## ErAlGeO5 (Pbam)
DFT (r2SCAN) results
remark: 4f moments left out
net moment: 0.00 μB per atom

## double perovskite MnCoNd2O6
r²SCAN+U results
remark: 4f moments left out
net moment: 0.60 μB per atom

## Ti2AuBe2 (P4/mbm)
DFT (r2SCAN) results
net moment: 0.00 μB per atom

## Zn3SeS2 (#44)
DFT (r2SCAN) results
net moment: 0.00 μB per atom

## Ti3O3N2 (#63)
DFT (r2SCAN) results
net moment: 0.00 μB per atom

## Sr2Fe2O5 (Fmmm)
DFT (r2SCAN) results
net moment: 0.00 μB per atom

## Sn2CuPd6 (#12)
DFT (r2SCAN) results
net moment: 0.00 μB per atom

## TiMgN2 (#155)
DFT (r2SCAN) results
net moment: 0.00 μB per atom

## NbSbO5 (#15)
DFT (r2SCAN) results
net moment: 0.00 μB per atom

## GaSc3N2 (#194)
DFT (LDA) results
net moment: 0.00 μB per atom

## LaNiRuB2 (I-4m2)
DFT (r2SCAN) results
net moment: 0.00 μB per atom

## MoPt2 (Immm)
DFT (r2SCAN) results
net moment: 0.00 μB per atom

## Ca2SnO4 (Pbam)
DFT (r2SCAN) results
net moment: 0.00 μB per atom

## olivine dicobalt silicate
DFT (r2SCAN) results
net moment: 0.21 μB per atom

## BiSc2O (#194)
r²SCAN+rVV10 results
net moment: 0.00 μB per atom

## Be2TeS (#122)
r²SCANh results
net moment: 0.00 μB per atom